With r2SCAN, we obtain for TaVNi in Imma, No. 74 a modulus of the V atomic spin moment with SO coupling of 0.28 μ_B, a modulus of the Ni atomic spin moment with SO coupling of 0.36 μ_B and a net spin moment with SOC of 0.74 μB per formula unit. With r2SCAN+rVV10, we obtain for Cs2Tl2IrO4 in C2/m, No. 12 a modulus of the Ir atomic spin moment with SO coupling of 1.08 μ_B and a modulus of the O atomic spin moment with SO coupling of 0.24 μ_B. With r2SCAN, we obtain for Am4S7 in P-42m, No. 111 a modulus of the Am atomic spin moment with SO coupling of 5.73 μ_B, a modulus of the S atomic spin moment with SO coupling of 0.15 μ_B and a net spin moment with SOC of 23.38 μB per formula unit. Calculations on AcCrTeO6 in P312 with r2SCAN+U yield a modulus of the Cr atomic spin moment with SO coupling of 2.43 μ_B. With r2SCAN, we obtain for VPt6Sb in P4/mmm, No. 123 a modulus of the V atomic spin moment with SO coupling of 1.75 μ_B and a net spin moment with SOC of 2.02 μB per formula unit. Calculations on U4PS3 in R-3m, No. 166 with r2SCAN yield a modulus of the U atomic spin moment with SO coupling of 1.98 μ_B and a net spin moment with SOC of 9.25 μB per formula unit. Calculations on PbAlIrO6 in P-31c with r2SCAN yield a modulus of the Ir atomic spin moment with SO coupling of 0.66 μ_B. With r2SCAN, we obtain for TiTaNb in Fmm2 a modulus of the Ti atomic spin moment with SO coupling of 0.57 μ_B. With r2SCAN+U, we obtain for Fr2VOF4·H2O in C2/c, No. 15 a modulus of the V atomic spin moment with SO coupling of 0.74 μ_B and a net spin moment with SOC of 1.00 μB per formula unit. Calculations on PbEu(OH)2Br2 in Cm, No. 8 with r2SCAN yield a modulus of the Eu atomic spin moment with SO coupling of 6.67 μ_B and a net spin moment with SOC of 6.94 μB per formula unit. Calculations on Ca2Cu(Te2O4F2)(TeO3)2 in P-1 with r2SCAN+U yield a modulus of the Cu atomic spin moment with SO coupling of 0.69 μ_B. Calculations on EuBi2O4Br in P4/mmm, No. 123 with r2SCAN yield a modulus of the Eu atomic spin moment with SO coupling of 5.97 μ_B.